Simulation summary

Within DFT (r2SCAN), KZn(CO3)F [#188] is found to have a ⟨V_Bader⟩(K) of 18.2 Å³, a ⟨V_Bader⟩(Zn) of 9.7 Å³, a ⟨V_Bader⟩(C) of 3.5 Å³, a ⟨V_Bader⟩(O) of 14.4 Å³ and a ⟨V_Bader⟩(F) of 15.4 Å³.
Within DFT (r2SCAN), Sc4MnGa3 [#166] is found to have a ħω_p (intraband, unscreened) of 3.71 eV, a smallest principal Drude plasma energy ħω_p of 3.61 eV, a lowest plasmon energy of 14.03 eV, a solar-weighted absorptance of an optically thick sample of 48 %, a visible light transmittance of a 10 nm film of 23 % and an energy width ΔE of the hyperbolic window of 0.00 eV.